tetragonal Ba7CaW8O32 [I-4, no. 82] by B3LYP → magnetization M 0.00 Bohr magnetons per atom
tetragonal Li2CdSnSe4 [I-42m, no. 121] by r²SCAN+rVV10 (remark: with most of the surface rearranged) → elongation of the equilibrium crystal shape 1, ECS flatness 1.2, surface area fraction of the dominant form on the equilibrium crystal shape 32 %, average surface energy of the equilibrium crystal shape 0.58 J/m², formation energy E_f of 5 nm NPs -0.793 eV atom⁻¹, particle sphericity from the Wulff construction 0.95
CaMgGeO4 olivine, (010) surface by r2SCAN → specific surface energy 1.11 J/m²
Nb3B2 [P4/mbm], interstitial N by r2SCAN → E_b of one added N atom 0.26 eV, ΔV on adding one N atom 7.1 Å3, change in total magnetization of the cell upon insertion of one N atom 0.00 μ_B